GeO2 (I4/m, #87), vanadium substituting for Ge, doped with 8.33% vanadium; r2SCAN; total magnetization of the cell 1 μ_B; maximum spin magnetic moment on a single atom 0.841 μ_B
La2O3 (R-3), Sr substituting for La (site 2 of 3), 1 in 12; PBEsol; total magnetization of the cell 0.991 μ_B; maximum spin magnetic moment on a single atom 0.079 μ_B
HfSn3S6Se2 (C2/m), P substituting for S (next to 3 Sn), 1 in 12; N12; total magnetization of the cell 1 μ_B; maximum spin magnetic moment on a single atom 0.244 μ_B
Cd2HgZn3Se6 (P3m1, #156), Sb substituting for Cd (Sb_Cd) (site 2 of 2), doped with 12.5% antimony; PBEsol (remark: doubtful: the moment doesn't fit the electron count, so bands are partly filled on this k-mesh); total magnetization of the cell 0.778 μ_B; maximum spin magnetic moment on a single atom 0.180 μ_B
CuGaSi2O6 (R3, #146), neutral Cu-on-Si antisite (Cu_Si) (site 1 of 2), supercell size: 40 atoms; PBEsol+SOC; total magnetization of the cell 2.989 μ_B; maximum spin magnetic moment on a single atom 0.606 μ_B; magnitude of the largest atomic orbital magnetic moment 0.112 μ_B
GaAl5As2Sb4 (P3m1, #156), neutral Ga vacancy defect (Vac_Ga), supercell size: 48 atoms; HLE16 (remark: doubtful: the moment doesn't fit the electron count, so bands are partly filled on this k-mesh); total magnetization of the cell 1.224 μ_B; maximum spin magnetic moment on a single atom 0.303 μ_B
pyrochlore Gd2Sn2O7, Se substituting for O (Se_O) (next to 4 Gd), substituted fraction x = 1/28; PBEsol; total magnetization of the cell 56 μ_B; maximum spin magnetic moment on a single atom 6.855 μ_B
ZrI4 (C2/c, #15), neutral I vacancy defect (Vac_I) (site 3 of 4), supercell size: 40 atoms; r²SCAN+rVV10; total magnetization of the cell 1 μ_B; maximum spin magnetic moment on a single atom 0.338 μ_B
chalcopyrite AgAlTe2, Ni substituting for Ag (Ni_Ag), substituted fraction x = 1/8; SOGGA; total magnetization of the cell 1.001 μ_B; maximum spin magnetic moment on a single atom 0.600 μ_B
AlBN2 (P-4m2), neutral Al vacancy, 32-atom cell; LMBJ (remark: doubtful); total magnetization of the cell 1 μ_B; maximum spin magnetic moment on a single atom 0.408 μ_B
Ga4Al4P7As (R3m, #160), neutral Ga vacancy defect (Vac_Ga) (site 3 of 4), supercell size: 48 atoms; PBEsol (remark: doubtful); total magnetization of the cell 0.230 μ_B; maximum spin magnetic moment on a single atom 0.035 μ_B
TiIn7As5Sb3 (Cm, #8), pair in the middle configuration; PBEsol (remark: doubtful: the moment doesn't fit the electron count, so bands are partly filled on this k-mesh); total magnetization of the cell 1.778 μ_B; maximum spin magnetic moment on a single atom 0.672 μ_B
SbVO4 (I4_1md, #109), neutral O vacancy defect (Va_O) (next to 1 Sb and 2 V), supercell size: 24 atoms; r2SCAN; total magnetization of the cell 8 μ_B; maximum spin magnetic moment on a single atom 1.632 μ_B
NiNbO4 (I4_1md, #109), neutral O vacancy defect (Vac_O) (next to 1 Nb and 2 Ni), supercell size: 36 atoms; LC-ωPBE; total magnetization of the cell 8 μ_B
NiTaO4 (I4_1md, #109), neutral Ta vacancy defect (Vac_Ta), supercell size: 36 atoms; PBEsol (remark: doubtful: the moment doesn't fit the electron count, so bands are partly filled on this k-mesh); total magnetization of the cell 5.634 μ_B; maximum spin magnetic moment on a single atom 0.999 μ_B
TiV2NbO8 (Pm), S substituting for O (site 4 of 8), 1 in 16; HSE06; total magnetization of the cell 4 μ_B; maximum spin magnetic moment on a single atom 1.299 μ_B